Q: What does ωB97M-V/SMD//B3LYP-D4 give for the aqueous NbO(OH)2-ONbO(OH)2 + HF + H3O⁺ reaction (Nb–O cleavage, Nb2O5 cluster model) (via initial addition of the incoming ligand to the metal, 1 M etchant as a preformed complex, 3 added explicit waters) (remark: this method missed its lab check; includes the metal's uptake of water; the metal may hold too few waters; forms with a further bridge, which can be much lower, were left out)?
A: The electronic energy change from the isolated reactants to the first TS (niobium–fluorine bond formation and hydrogen transfer) is -122.9 kJ/mol.